Computed values

1. Cl2CsLi (P4/nmm): a symmetry test for piezoelectricity maximum energy harvesting figure of merit e31,f²/ε 0.0 GPa, hydrostatic charge constant (dh) 0.0 pC/N, largest shear component of the piezoelectric tensor dij 0.0 pC/N, largest squared coupling factor of the thickness-shear mode 0.0 %
2. BeF4Sn (P21/m): a symmetry test for piezoelectricity maximum energy harvesting figure of merit e31,f²/ε 0.0 GPa, hydrostatic charge constant (dh) 0.0 pC/N, largest shear component of the piezoelectric tensor dij 0.0 pC/N, largest squared coupling factor of the thickness-shear mode 0.0 %
3. FH2Li3 (P-3m1): a symmetry test for piezoelectricity maximum energy harvesting figure of merit e31,f²/ε 0.0 GPa, hydrostatic charge constant (dh) 0.0 pC/N, largest shear component of the piezoelectric tensor dij 0.0 pC/N, largest squared coupling factor of the thickness-shear mode 0.0 %
4. NaO3RbSi (Cmce): a symmetry test for piezoelectricity maximum energy harvesting figure of merit e31,f²/ε 0.0 GPa, hydrostatic charge constant (dh) 0.0 pC/N, largest shear component of the piezoelectric tensor dij 0.0 pC/N, largest squared coupling factor of the thickness-shear mode 0.0 %
5. HoNaO6Ti2 (Pbcm): a symmetry test for piezoelectricity maximum energy harvesting figure of merit e31,f²/ε 0.0 GPa, hydrostatic charge constant (dh) 0.0 pC/N, largest shear component of the piezoelectric tensor dij 0.0 pC/N, largest squared coupling factor of the thickness-shear mode 0.0 %
6. Li2HPO4 (Pnma): a symmetry test for piezoelectricity maximum energy harvesting figure of merit e31,f²/ε 0.0 GPa, hydrostatic charge constant (dh) 0.0 pC/N, largest shear component of the piezoelectric tensor dij 0.0 pC/N, largest squared coupling factor of the thickness-shear mode 0.0 %
7. AlCl5Li2 (P-1): a symmetry test for piezoelectricity maximum energy harvesting figure of merit e31,f²/ε 0.0 GPa, hydrostatic charge constant (dh) 0.0 pC/N, largest shear component of the piezoelectric tensor dij 0.0 pC/N, largest squared coupling factor of the thickness-shear mode 0.0 %
8. sodium tin trichloride (Pnma): a symmetry test for piezoelectricity maximum energy harvesting figure of merit e31,f²/ε 0.0 GPa, hydrostatic charge constant (dh) 0.0 pC/N, largest shear component of the piezoelectric tensor dij 0.0 pC/N, largest squared coupling factor of the thickness-shear mode 0.0 %
9. Br3GeLi (R-3): a symmetry test for piezoelectricity maximum energy harvesting figure of merit e31,f²/ε 0.0 GPa, hydrostatic charge constant (dh) 0.0 pC/N, largest shear component of the piezoelectric tensor dij 0.0 pC/N, largest squared coupling factor of the thickness-shear mode 0.0 %
10. B2O6RbV (P21/c): a symmetry test for piezoelectricity maximum energy harvesting figure of merit e31,f²/ε 0.0 GPa, hydrostatic charge constant (dh) 0.0 pC/N, largest shear component of the piezoelectric tensor dij 0.0 pC/N, largest squared coupling factor of the thickness-shear mode 0.0 %
11. BaH3Na (R-3c): a symmetry test for piezoelectricity maximum energy harvesting figure of merit e31,f²/ε 0.0 GPa, hydrostatic charge constant (dh) 0.0 pC/N, largest shear component of the piezoelectric tensor dij 0.0 pC/N, largest squared coupling factor of the thickness-shear mode 0.0 %
12. InNaS2 (R-3m): a symmetry test for piezoelectricity maximum energy harvesting figure of merit e31,f²/ε 0.0 GPa, hydrostatic charge constant (dh) 0.0 pC/N, largest shear component of the piezoelectric tensor dij 0.0 pC/N, largest squared coupling factor of the thickness-shear mode 0.0 %
13. AsF12Na2Sb (P-3): a symmetry test for piezoelectricity maximum energy harvesting figure of merit e31,f²/ε 0.0 GPa, hydrostatic charge constant (dh) 0.0 pC/N, largest shear component of the piezoelectric tensor dij 0.0 pC/N, largest squared coupling factor of the thickness-shear mode 0.0 %
14. tetragonal LiYO2 (I41/amd): a symmetry test for piezoelectricity maximum energy harvesting figure of merit e31,f²/ε 0.0 GPa, hydrostatic charge constant (dh) 0.0 pC/N, largest shear component of the piezoelectric tensor dij 0.0 pC/N, largest squared coupling factor of the thickness-shear mode 0.0 %
15. KSCN (Pbcm): a symmetry test for piezoelectricity maximum energy harvesting figure of merit e31,f²/ε 0.0 GPa, hydrostatic charge constant (dh) 0.0 pC/N, largest shear component of the piezoelectric tensor dij 0.0 pC/N, largest squared coupling factor of the thickness-shear mode 0.0 %
16. F3H2NZn2 (Pnma): a symmetry test for piezoelectricity maximum energy harvesting figure of merit e31,f²/ε 0.0 GPa, hydrostatic charge constant (dh) 0.0 pC/N, largest shear component of the piezoelectric tensor dij 0.0 pC/N, largest squared coupling factor of the thickness-shear mode 0.0 %